Calculated properties

MoO2Cl2 adsorbed on GaN(10-10), with one NH2 on each top Ga and one H on each top N, coverage 1.01 per nm², intact
functional: r²SCAN+rVV10
shortest Mo_ads–N_surf bond distance: 2.22 Å
shortest donor-H-to-acceptor distance in N-H···O hydrogen bonds from the surface: 2.14 Å
largest Mo-Cl bond length change upon adsorption: 0.308 Å
largest Mo-O bond length change upon adsorption: 0.043 Å